Calculations on WSnS4 (space group Imma) with MACE-MPA-0 (machine-learned potential) yield a lowest zone-centre optic mode frequency (negative when imaginary) of -154.5 cm^-1.
Measurements on CdS (greenockite, P63mc) find a formation enthalpy of -161.9 kJ/mol (298.15 K). Calculations on rock salt cadmium(II) sulfide (space group Fm-3m) with PBE+D3(BJ) yield an E_form of -0.65 eV/atom.
With PET-OMat-S (machine-learned potential), we obtain for CsCl-type LiAg (space group Pm-3m) (uniaxially strained by -1% along [110]) a lowest zone-centre optic mode frequency (negative when imaginary) of 303.8 cm^-1.
Calculations on W2S3Se (space group P-3m1) (+1.2% biaxial strain in the (0001) plane) with GFN1-xTB (tight binding) yield a lowest zone-centre optic mode frequency (negative when imaginary) of 15.02 cm^-1.
Calculations on SnGeTe2 (space group Fd-3m) with r²SCAN yield a crystal density of 6.300 g cm⁻³, an avg. NN distance rNN of 3.053 angstrom and a cell length a of 12.35 angstrom.
When BaTiO3 (tetragonal, P4mm) is measured, the smallest direct gap is 3.05 eV (single crystal, 298 K, from k^2 extrapolation, optical absorption edge). With GW (G₀W₀@PBE), we obtain for rhombohedral BaTiO3 (space group R3m) a computed Eg^dir of 4.205 eV.
Calculations on In4TeSeS2 (space group P3m1) with DFT-LDA yield a volume of 28.0 Å³ per atom.
With GGA-PBEsol, we obtain for Mg2MoP2F (space group P-6m2) a crystal density of 3.713 g cm⁻³, an avg. NN distance rNN of 2.172 angstrom, a cell length a of 3.385 angstrom, a unit cell dimension c of 10.16 angstrom and an avg. NN distance at the P site (6 neighbors) of 2.527 angstrom.